Q³ α-cristobalite SiO$_2$(101) surface (4.9 SiOH nm⁻²), band of the bend of OH bonded to Si (mixed with the Si-O stretch of OH bonded to Si; the higher in wavenumber of 2 such; one mode per cell) at the reacting site before the step O-HfCl3* + N2H4 → O-HfCl2(NHNH2)* + HCl (earlier: HfCl4 binds at O-H and loses Cl as HCl), 1.6 nm² surface cell by r2SCAN+rVV10 (remark: such values missed their lab check in r2SCAN+rVV10) => harmonic wavenumber 912 cm-1